Computed values

Ti$_3$O (P312), structure optimized with r2SCAN | LAK + Boltzmann transport with a constant mean free path (remark: the same calculation in r2SCAN missed its lab check; a component's sign depends on the scattering that is assumed) | weak-field ordinary Hall coefficient at 295 K with the magnetic field along the a axis -2.16 ×10⁻¹⁰ m³/C | normal Hall coefficient at 295 K in a weak magnetic field parallel to c (negative for n-type conduction) -1.48 ×10⁻¹⁰ m³/C | orientationally averaged weak-field ordinary Hall coefficient at 295 K -1.93 ×10⁻¹⁰ m³/C
a-SiO$_2$ slab with 4.1 surface OH per nm², bis(tert-butylimido)bis(dimethylamido)molybdenum adsorbed on a full inhibitor layer of acetic acid (bound by AcOH + OH* → C2H3O2* + H2O; 3.4 per nm²), supercell area 1.45 nm², p$_{gas}$ = 10 Pa | transition-state theory on ωB97M-V//r2SCAN+rVV10 (remark: not checked against measurements; one patch of a glass that a learned potential made; the slab has a lower form; with estimated vibrations) | log10 θ$_{eq}$ of the intact molecule at 250 °C, neglecting reactions -7.3
β-phase Si$_3$N$_4$(0001) with surface group densities of 6.0 nm⁻² (NH$_2$) and 6.0 nm⁻² (NH), reaction N-SiH(NMe2)2* + H → N-SiH(NMe2)(NMeCH2)* + H2 (hydrogen abstraction by a radical; following N-H* + SiH(NMe2)3 → N-SiH(NMe2)2* + HNMe2; the grafted Si is bonded to one NH of the surface), 1.50 nm² supercell | transition-state theory on ωB97M-V//r2SCAN+rVV10 (remark: not checked against measurements) | log rate (base 10, s⁻¹ per free site) with the gas at 1 Torr as the initial state, at 100 °C 3.3 | log rate (base 10, s⁻¹ per free site) with the gas at 1 Torr as the initial state, at 200 °C 3.7 | log rate (base 10, s⁻¹ per free site) with the gas at 1 Torr as the initial state, at 300 °C 4.0 | log rate (base 10, s⁻¹ per free site) with the gas at 1 Torr as the initial state, at 400 °C 4.2
isolated neutral Mo–Ta diatomic system, lowest electronic state found, classical scattering, repulsive part of the potential, Ta projectile on a stationary Mo target, lab-frame energy | scalar-relativistic r2SCAN (remark: not checked against measurements) | nuclear contribution to the stopping cross section at 289 eV 603 eV Å² | nuclear contribution to the stopping cross section at 866 eV 1240 eV Å² | nuclear contribution to the stopping cross section at 2886 eV 2460 eV Å² | nuclear contribution to the stopping cross section at 8658 eV 4150 eV Å²
the Σ13 (320)[001] symmetric tilt grain boundary in L12 Al3Sc | r2SCAN + Landauer transport (remark: this method missed its lab check on pure metals' clean boundaries; a lower structure may exist) | ASR (area-specific resistance) 2.37 fΩ m² | electron reflection coefficient R (mean) 57.6 % | Landauer conductance divided by cross-sectional area 0.2432 ×10¹⁵ S/m²
SiHBr$_2$ on Si-terminated HfSi(210) (b < c < a setting) | rev-vdW-DF2 (remark: some starts fell apart, so it may be short-lived) | total net Bader charge summed over the adsorbate atoms -0.75 e | ΔWF on adsorption, 1.07 nm² per adsorbate 0.24 eV | largest harmonic frequency of the adsorbed species 2050 cm^-1
InGaZnO$_4$ (P2/m), $\mathrm{Sb_{Ga}}$ defect, cation-ordered structure, total magnetic moment 1 μB for q = +1 and 0 μB for q = 0 | HISS (remark: one charge is never the lowest (negative U); such values missed their lab check) | PL FWHM (0 K, hole capture, initial charge 0) 0.50 eV
[Fe(H$_2$NSO$_3$)(H$_2$O)$_5$]2+ in water, octahedral, sextet, ligand bound by 1 sulfuryl O; ligand, in any protonation state: sulfamate | B3LYP-D4/C-PCM with no outer waters | maximum harmonic vibrational wavenumber 3794 cm^-1